Calculated properties

Calculations on Ni(EtCp)2 adsorbed on Al/Ni-terminated NiAl(110) with rev-vdW-DF2 (remark: this method missed its lab check) yield an adsorption energy (negative values indicate binding) of -1.04 eV and a formation energy referenced to solid Ni and gas-phase CH$_{4}$ and H$_{2}$ of 14.08 eV. Calculations on adsorbed HfI$_{4}$ on a fluorinated monoclinic HfO$_{2}$ ($\bar{1}$11) surface carrying 18.3 F atoms per nm² (molecular adsorption, coverage 0.76 nm⁻²) with rev-vdW-DF2//r²SCAN+rVV10 (remark: not checked against measurements; the surface is metastable, as it has a lower form; at best metastable, as a reacted form is lower in r2SCAN+rVV10; a bond of the surface opens) yield an E$_{ads}$ (negative for stable adsorption) of -0.56 eV. With RPBE-D3//r²SCAN+rVV10, we obtain for acetylacetone (enol) adsorbed on hydroxylated monoclinic ZrO2(-111), with 4.5 bridging OH per nm² (molecular adsorption, coverage 0.75 nm⁻²) (remark: not checked against measurements; at best metastable, as a reacted form is lower in r2SCAN+rVV10; a bond of the surface opens) an E$_{ads}$ (negative for stable adsorption) of -0.78 eV. With RPBE//rev-vdW-DF2, we obtain for CH$_{2}$CO/Mo(321) (remark: the same calculation in rev-vdW-DF2 missed its lab check) an adsorption energy (negative values indicate binding) of -1.93 eV and an E$_{f}$ [CH$_{4}$(g)/H$_{2}$O(g)/H$_{2}$(g) reference] of 2.02 eV. Calculations on aniline adsorbed on Si(100)-(2×1), with one H on each dimer atom (molecular adsorption, coverage 0.85 nm⁻²) with ωB97M-V//r²SCAN+rVV10 (remark: not checked against measurements) yield an E$_{ads}$ (negative for stable adsorption) of -0.46 eV. With rev-vdW-DF2//r²SCAN+rVV10, we obtain for α-cristobalite SiO$_{2}$(101) (4.9 single silanols per nm²) with adsorbed H$_{2}$S (molecular adsorption, coverage 0.61 nm⁻²) (remark: the same calculation in r2SCAN+rVV10 missed its lab check) an E$_{ads}$ (negative for stable adsorption) of -0.37 eV. Calculations on AlH$_{2}$F/Rh(111) with rev-vdW-DF2 (remark: this method missed its lab check; a bond is so stretched that an adsorbate may be little more than its pieces) yield an adsorption energy (negative values indicate binding) of -3.57 eV and a formation energy referenced to solid Al and gas-phase HF and H$_{2}$ of -4.01 eV. Calculations on SiHCl$_{3}$ on O-terminated TiN(111), with a full O layer occupying the next N layer's sites (molecular adsorption, coverage 1.08 nm⁻²) with rev-vdW-DF2 (remark: not checked against measurements; an idealized termination) yield an E$_{ads}$ (negative for stable adsorption) of -0.35 eV.